compound  space group  case  theory  remark  result  lab value
monoclinic NaOH  P21/m  -1% biaxial strain in the (001) plane  PBE+D4  -  average high-frequency dielectric constant 2.395; long-wavelength refractive index n<sub>∞</sub> averaged over polarisation directions 1.548  unstrained NaOH (orthorhombic, Cmcm): refractive index 1.457 (at 589 nm, least principal value)
Sc<sub>3</sub>CoC<sub>4</sub>  Immm  +2% biaxial strain in the (001) plane, other dimensions held  LDA  doubtful: the k-mesh, or the interpolation on it, may be too coarse  N(E) within ~0.2 eV of E<sub>F</sub> 0.424 states/eV per atom  -